First-principles data

[DFT-PBEsol] α-cristobalite SiO2(101) with 4.9 single silanols per nm², band of the umbrella of CH3 bonded to N (2 modes per cell) at the reacting site after the step O-Hf(C5H5)(NMe2)2* → O-HfH(C5H5)(NMe2)* + MeN=CH2 (earlier: HfCp(NMe2)3 binds at O-H and loses NMe2 as HNMe2), 1.6 nm² cell (remark: not checked against measurements; the product may have lower forms): integrated IR absorption intensity per cell, polarised along the surface normal = 1.6 km/mol
[r2SCAN+rVV10] (111) face of silicon with one hydrogen atom chemisorbed on each outermost atom, band of the torsion of CH3 bonded to N (mixed with the torsion of CH3 bonded to C; Hf-N stretch of N bonded to two C and Hf; one mode per cell) at the reacting site after the step Si-H* + Hf(NEtMe)4 → Si-Hf(NEtMe)3* + HNEtMe, 1.2 nm² per periodic cell (remark: not checked against measurements; this method's intensities are noisy on Si and Ge, and weak ones by twofold or more; the product may have lower forms): integrated IR absorption intensity per cell, polarised along the surface normal = 0.1 km/mol
[DFT-PBEsol] β-Si₃N₄(0001) with 6.0 NH₂/nm² and 6.0 NH/nm², band of the antisymmetric N-C stretch of CH3 bonded to N (mixed with the skeletal bend at Si bonded to two C and two N; one mode per cell) at the reacting site after the step N-H* + SiMe2(NMe2)2 → N-SiMe2(NMe2)* + HNMe2, 1.5 nm² per periodic cell (remark: not checked against measurements; the product may have lower forms): integrated IR absorption intensity per cell, polarised along the surface normal = 3.0 km/mol